DFT results

[r2SCAN+rVV10] CuTlI2 (I-4m2): electron density-of-states effective mass = 1.18 m_0, minimum directional electron effective mass = 0.47 m_0, heaviest principal electron mass = 0.61 m_0, interband spacing to the next-higher band at the electron band edge = 0.71 eV, DOS effective mass md* for holes = 4.97 m_0, hole effective mass in the lightest direction = 1.12 m_0
[r2SCAN+rVV10] AuPb2I7 (P-1): electron density-of-states effective mass = 2.53 m_0, minimum directional electron effective mass = 0.27 m_0, heaviest principal electron mass = 11.64 m_0, interband spacing to the next-higher band at the electron band edge = 2.17 eV, DOS effective mass md* for holes = 2.57 m_0, hole effective mass in the lightest direction = 0.68 m_0
[r2SCAN] In2CaP2 (P-3m1): electron density-of-states effective mass = 0.85 m_0, minimum directional electron effective mass = 0.31 m_0, heaviest principal electron mass = 0.36 m_0, interband spacing to the next-higher band at the electron band edge = 1.27 eV, DOS effective mass md* for holes = 0.69 m_0, hole effective mass in the lightest direction = 0.10 m_0
[r2SCAN] Zn4P2Se (I-4m2): electron density-of-states effective mass = 0.16 m_0, minimum directional electron effective mass = 0.13 m_0, heaviest principal electron mass = 0.35 m_0, interband spacing to the next-higher band at the electron band edge = 1.25 eV, DOS effective mass md* for holes = 1.01 m_0, hole effective mass in the lightest direction = 0.30 m_0
[r2SCAN+U] La2CuFeO6 (R-3): electron density-of-states effective mass = 2.95 m_0, minimum energy separation to the next conduction band for states near the CBM = 1.12 eV, minimum directional electron effective mass = 1.19 m_0, heaviest principal electron mass = 1.56 m_0, interband spacing to the next-higher band at the electron band edge = 1.44 eV, DOS effective mass md* for holes = 1.48 m_0
[r2SCAN+rVV10] GaInS3 (P3m1): electron density-of-states effective mass = 0.22 m_0, minimum directional electron effective mass = 0.18 m_0, heaviest principal electron mass = 0.34 m_0, interband spacing to the next-higher band at the electron band edge = 2.11 eV, DOS effective mass md* for holes = 7.39 m_0, hole effective mass in the lightest direction = 1.35 m_0
[r2SCAN+rVV10] Si7AsH7 (Pm): electron density-of-states effective mass = 0.51 m_0, minimum directional electron effective mass = 0.14 m_0, heaviest principal electron mass = 1.34 m_0, interband spacing to the next-higher band at the electron band edge = 1.06 eV, DOS effective mass md* for holes = 1.84 m_0, hole effective mass in the lightest direction = 0.17 m_0
[r2SCAN] NaGeP (R3m): electron density-of-states effective mass = 0.973 m_0, minimum directional electron effective mass = 0.239 m_0, heaviest principal electron mass = 0.457 m_0, interband spacing to the next-higher band at the electron band edge = 2.09 eV, DOS effective mass md* for holes = 3.574 m_0, hole effective mass in the lightest direction = 0.18 m_0
[r2SCAN] ThMnSe3 (Cmcm): electron density-of-states effective mass = 1.23 m_0, minimum directional electron effective mass = 1.04 m_0, heaviest principal electron mass = 1.39 m_0, interband spacing to the next-higher band at the electron band edge = 0.67 eV, DOS effective mass md* for holes = 0.61 m_0, hole effective mass in the lightest direction = 0.24 m_0
[r2SCAN+D4] Hg4As2BrCl (Pmma): electron density-of-states effective mass = 0.13 m_0, minimum energy separation to the next conduction band for states near the CBM = 1.04 eV, minimum directional electron effective mass = 0.05 m_0, heaviest principal electron mass = 0.22 m_0, interband spacing to the next-higher band at the electron band edge = 1.15 eV, DOS effective mass md* for holes = 2.01 m_0
[r2SCAN] CsTlCl2 (Pm): electron density-of-states effective mass = 1.276 m_0, minimum directional electron effective mass = 0.335 m_0, heaviest principal electron mass = 6.655 m_0, interband spacing to the next-higher band at the electron band edge = 1.68 eV, DOS effective mass md* for holes = 0.801 m_0, hole effective mass in the lightest direction = 0.526 m_0
[r2SCAN+rVV10] TaLiN2 (R-3m): electron density-of-states effective mass = 1.43 m_0, minimum directional electron effective mass = 0.48 m_0, heaviest principal electron mass = 0.80 m_0, interband spacing to the next-higher band at the electron band edge = 3.37 eV, DOS effective mass md* for holes = 3.51 m_0, hole effective mass in the lightest direction = 0.77 m_0
[r2SCAN+rVV10] NbSe2Br2 (C2/m): electron density-of-states effective mass = 5.07 m_0, minimum directional electron effective mass = 0.33 m_0, heaviest principal electron mass = 6.61 m_0, interband spacing to the next-higher band at the electron band edge = 0.85 eV, DOS effective mass md* for holes = 3.41 m_0, hole effective mass in the lightest direction = 0.93 m_0
[r2SCAN+rVV10] Ag2FeGaS4 (I-4): electron density-of-states effective mass = 4.73 m_0, minimum directional electron effective mass = 3.09 m_0, heaviest principal electron mass = 38.8 m_0, interband spacing to the next-higher band at the electron band edge = 0.02 eV, DOS effective mass md* for holes = 8.27 m_0, hole effective mass in the lightest direction = 3.53 m_0
[r2SCAN] Si5H4 (Imm2): electron density-of-states effective mass = 1.12 m_0, minimum directional electron effective mass = 0.13 m_0, heaviest principal electron mass = 4.04 m_0, interband spacing to the next-higher band at the electron band edge = 0.60 eV, DOS effective mass md* for holes = 0.96 m_0, hole effective mass in the lightest direction = 0.16 m_0
[r2SCAN+rVV10] Mg5SrSb4 (P-3m1): electron density-of-states effective mass = 1.40 m_0, minimum directional electron effective mass = 0.24 m_0, heaviest principal electron mass = 1.03 m_0, interband spacing to the next-higher band at the electron band edge = 0.70 eV, DOS effective mass md* for holes = 0.45 m_0, hole effective mass in the lightest direction = 0.14 m_0
[r2SCAN] TaBa2SbO6 (R3): electron density-of-states effective mass = 1.31 m_0, minimum directional electron effective mass = 1.08 m_0, heaviest principal electron mass = 1.56 m_0, interband spacing to the next-higher band at the electron band edge = 0.35 eV, DOS effective mass md* for holes = 0.77 m_0, hole effective mass in the lightest direction = 0.71 m_0
[r2SCAN+D4] rhombohedral BiI3 (R-3): electron density-of-states effective mass = 1.82 m_0, minimum energy separation to the next conduction band for states near the CBM = 0.10 eV, minimum directional electron effective mass = 0.69 m_0, heaviest principal electron mass = 3.21 m_0, interband spacing to the next-higher band at the electron band edge = 0.34 eV, DOS effective mass md* for holes = 7.41 m_0
[r2SCAN+rVV10] TlLiSe (P4/nmm): electron density-of-states effective mass = 0.73 m_0, minimum directional electron effective mass = 0.25 m_0, heaviest principal electron mass = 0.27 m_0, interband spacing to the next-higher band at the electron band edge = 1.53 eV, DOS effective mass md* for holes = 0.80 m_0, hole effective mass in the lightest direction = 0.75 m_0
[r2SCAN+rVV10] tetragonal BiOBr (P4/nmm): electron density-of-states effective mass = 0.46 m_0, minimum directional electron effective mass = 0.27 m_0, heaviest principal electron mass = 1.37 m_0, interband spacing to the next-higher band at the electron band edge = 0.45 eV, DOS effective mass md* for holes = 3.36 m_0, hole effective mass in the lightest direction = 0.87 m_0
[r2SCAN] In3O3(BO3) (R3): electron density-of-states effective mass = 0.28 m_0, minimum directional electron effective mass = 0.26 m_0, heaviest principal electron mass = 0.35 m_0, interband spacing to the next-higher band at the electron band edge = 3.86 eV, DOS effective mass md* for holes = 7.58 m_0, hole effective mass in the lightest direction = 1.80 m_0
[r2SCAN+rVV10] Ag3SI (R3): electron density-of-states effective mass = 0.20 m_0, minimum directional electron effective mass = 0.21 m_0, heaviest principal electron mass = 0.21 m_0, interband spacing to the next-higher band at the electron band edge = 1.76 eV, DOS effective mass md* for holes = 5.08 m_0, hole effective mass in the lightest direction = 1.25 m_0
[r2SCAN+rVV10] CrNa2As (Cmcm): electron density-of-states effective mass = 0.63 m_0, minimum directional electron effective mass = 0.21 m_0, heaviest principal electron mass = 2.36 m_0, interband spacing to the next-higher band at the electron band edge = 0.52 eV, DOS effective mass md* for holes = 0.99 m_0, hole effective mass in the lightest direction = 0.58 m_0
[r2SCAN+rVV10] orthorhombic SiSe2: electron density-of-states effective mass = 0.75 m_0, minimum directional electron effective mass = 0.50 m_0, heaviest principal electron mass = 1.52 m_0, interband spacing to the next-higher band at the electron band edge = 1.59 eV, DOS effective mass md* for holes = 2.41 m_0, hole effective mass in the lightest direction = 1.15 m_0